Calculated properties

## gaseous P(OMe)3, name: trimethoxyphosphine
binary-encounter-Bethe (BEB) theory on G0W0 levels//ωB97X-D3(BJ) results
remark: not checked against measurements
electron energy at which the ionization cross section peaks: 81 eV

## gaseous SiMe3(NH2), name: aminotrimethylsilane
binary-encounter-Bethe (BEB) theory on G0W0 levels//ωB97X-D3(BJ) results
remark: not checked against measurements
electron energy at which the ionization cross section peaks: 70 eV

## gaseous SiMe3(NEtMe), name: (ethylmethylamino)trimethylsilane
binary-encounter-Bethe (BEB) theory on G0W0 levels//ωB97X-D3(BJ) results
remark: not checked against measurements
electron energy at which the ionization cross section peaks: 71 eV

## gaseous InH3(py), name: trihydrido(pyridine)indium
binary-encounter-Bethe (BEB) theory on G0W0 levels//ωB97X-D3(BJ) results
remark: not checked against measurements
electron energy at which the ionization cross section peaks: 74 eV

## gaseous SbCl3(py), name: trichloro(pyridine)antimony
binary-encounter-Bethe (BEB) theory on G0W0 levels//ωB97X-D3(BJ) results
remark: not checked against measurements
electron energy at which the ionization cross section peaks: 68 eV

## gaseous ICl3, name: iodine trichloride
binary-encounter-Bethe (BEB) theory on G0W0 levels//ωB97X-D3(BJ) results
remark: not checked against measurements
electron energy at which the ionization cross section peaks: 64 eV

## gaseous SnCl(NH2)2, name: diamidochlorotin
binary-encounter-Bethe (BEB) theory on G0W0 levels//ωB97X-D3(BJ) results
remark: not checked against measurements
electron energy at which the ionization cross section peaks: 67 eV

## gaseous InHF2, name: difluorohydridoindium
binary-encounter-Bethe (BEB) theory on G0W0 levels//ωB97X-D3(BJ) results
remark: not checked against measurements
electron energy at which the ionization cross section peaks: 110 eV

## gaseous Sn(SH)2, name: bis(sulfanyl)tin
binary-encounter-Bethe (BEB) theory on G0W0 levels//ωB97X-D3(BJ) results
remark: not checked against measurements
electron energy at which the ionization cross section peaks: 55 eV

## gaseous GaCl(NMe2)2, name: chlorobis(dimethylamido)gallium
binary-encounter-Bethe (BEB) theory on G0W0 levels//ωB97X-D3(BJ) results
remark: not checked against measurements
electron energy at which the ionization cross section peaks: 74 eV

## gaseous Sr(O2CH)2, name: bis(formato)strontium
binary-encounter-Bethe (BEB) theory on G0W0 levels//ωB97X-D3(BJ) results
remark: not checked against measurements
electron energy at which the ionization cross section peaks: 87 eV

## gaseous SnCl(NMe2), name: chloro(dimethylamido)tin
binary-encounter-Bethe (BEB) theory on G0W0 levels//ωB97X-D3(BJ) results
remark: not checked against measurements
electron energy at which the ionization cross section peaks: 66 eV

## gaseous C3F6, name: hexafluoropropene
binary-encounter-Bethe (BEB) theory on G0W0 levels//ωB97X-D3(BJ) results
remark: not checked against measurements
electron energy at which the ionization cross section peaks: 116 eV

## gaseous GeMe2(CF3), name: dimethyl(trifluoromethyl)germanium
binary-encounter-Bethe (BEB) theory on G0W0 levels//ωB97X-D3(BJ) results
remark: not checked against measurements
electron energy at which the ionization cross section peaks: 86 eV

## gaseous InCl(OtBu), name: (tert-butoxo)chloroindium
binary-encounter-Bethe (BEB) theory on G0W0 levels//ωB97X-D3(BJ) results
remark: not checked against measurements
electron energy at which the ionization cross section peaks: 75 eV

## gaseous In(iPr)2, name: diisopropylindium
binary-encounter-Bethe (BEB) theory on G0W0 levels//ωB97X-D3(BJ) results
remark: not checked against measurements
electron energy at which the ionization cross section peaks: 70 eV

## gaseous SiMe3(CF3), name: trimethyl(trifluoromethyl)silane
binary-encounter-Bethe (BEB) theory on G0W0 levels//ωB97X-D3(BJ) results
remark: not checked against measurements
electron energy at which the ionization cross section peaks: 86 eV

## gaseous SbCl2(NEt2), name: dichloro(diethylamido)antimony
binary-encounter-Bethe (BEB) theory on G0W0 levels//ωB97X-D3(BJ) results
remark: not checked against measurements
electron energy at which the ionization cross section peaks: 69 eV

## gaseous GaCl2(OPh), name: dichloro(phenoxo)gallium
binary-encounter-Bethe (BEB) theory on G0W0 levels//ωB97X-D3(BJ) results
remark: not checked against measurements
electron energy at which the ionization cross section peaks: 75 eV

## gaseous PMe2(NiPr2), name: (diisopropylamino)dimethylphosphine
binary-encounter-Bethe (BEB) theory on Hartree-Fock orbitals with an ωB97M-V threshold results
remark: not checked against measurements
electron energy at which the ionization cross section peaks: 74 eV

## gaseous (SiCl3)2O, name: hexachlorodisiloxane
binary-encounter-Bethe (BEB) theory on G0W0 levels//ωB97X-D3(BJ) results
remark: not checked against measurements
electron energy at which the ionization cross section peaks: 72 eV